First-principles data

Formula	System	Functional	Remark	Result
alpha-quartz SiO₂	C–C defect pair (C_Si–C_Si), charge +1, spin 1/2, about C1 symmetry, nucleus: O with 1 Si at 1.66 Å, with the most spin	DD-PBE0 on HSE06 geometries	-	¹⁷O hyperfine coupling (A_xx + A_yy + A_zz)/3 -47.7 MHz; b(¹⁷O) in A∥ = a + 2b -137 MHz; ¹⁷O quadrupole coupling constant -16.2 MHz; Voronoi spin population of the atom 0.955 electrons
m-HfO₂	Mg–vacancy defect pair (Mg_Hf–V_O), charge +1, spin 1/2, on the O site with 3 Hf at a mean 2.08 Å, about C1 symmetry, nucleus: O with 2 Hf at 2.00 to 2.10 Å and 1 Mg at 2.11 Å, 2.57 Å from the atom with the most spin	PBEsol on HSE06 geometries	this charge is never the stable one	¹⁷O hyperfine coupling (A_xx + A_yy + A_zz)/3 -14.9 MHz; b(¹⁷O) in A∥ = a + 2b -20.9 MHz; ¹⁷O quadrupole coupling constant 2.10 MHz; Voronoi spin population of the atom 0.135 electrons
sapphire (Al₂O₃)	C–vacancy defect pair (C_Al–V_Al), charge -1, spin 1/2, about C1 symmetry, nucleus: O with 3 Al at 1.77 to 1.86 Å, 3.14 Å from the atom with the most spin	HSE06	-	¹⁷O hyperfine coupling (A_xx + A_yy + A_zz)/3 -3.65 MHz; b(¹⁷O) in A∥ = a + 2b -3.40 MHz; ¹⁷O quadrupole coupling constant 2.59 MHz; asymmetry parameter η 0.59; Voronoi spin population of the atom 0.018 electrons; l = 0 projected spin population in the atom's PAW sphere 0.001 electrons